Calculated properties

crystal  case  theory  remark  E_removal (easiest site found, any ligands from the surface) [eV]
Si0.5Ge0.5(100)-(2×1) with one Cl on each dimer atom, after exchanging 6.5 Cl per nm² for F  removal of one surface atom as SiF3(g), 1.23 nm² surface cell  rev-vdW-DF2//r²SCAN+rVV10  not checked against measurements; a rebuilt layer, which a real surface needn't reach; an upper bound; one random arrangement of the alloy  2.90
initially bare a-HfO2 with 5.0 HBr adsorbed per nm²  removal of one surface atom as HfBr4(g), 1.20 nm² surface cell  RPBE//r²SCAN+rVV10  not checked against measurements; a rebuilt layer, which a real surface needn't reach; an upper bound; one patch of a glass that a learned potential made  1.33
clean Al(111) surface after uptake of 7.3 I atoms/nm²  removal of one surface atom as AlI3(g), 0.83 nm² surface cell  rev-vdW-DF2//r²SCAN+rVV10  not checked against measurements; a rebuilt layer, which a real surface needn't reach; an upper bound  1.18
Si(100)-(2×1) passivated with one H per dimer atom, in which 6.8 H/nm² have been swapped for F  removal of one surface atom as SiF4(g), 1.18 nm² surface cell  RPBE//r²SCAN+rVV10  not checked against measurements; an upper bound  3.32
AlN(10-10), with one OH on each top Al and one H on each top N, after adsorbing 6.5 HCl per nm²  removal of one surface atom as NH3(g), 0.93 nm² surface cell  rev-vdW-DF2//r²SCAN+rVV10  not checked against measurements; a rebuilt layer, which a real surface needn't reach; an upper bound; the starting surface has a lower form  1.66
initially bare Cu(100), after adsorbing 1.0 Br per nm²  removal of one surface atom as CuBr(g), 1.01 nm² cell  RPBE//r²SCAN+rVV10  not checked against measurements; an upper bound  2.92
fluorinated wurtzite ZnO(0001), with 5.6 bridging F per nm², after adsorbing 0.9 HF per nm²  removal of one surface atom as ZnF2(g), 1.08 nm² cell  r²SCAN+rVV10  not checked against measurements; a rebuilt layer, which a real surface needn't reach; an upper bound; the polar slab has an unscreened field  4.46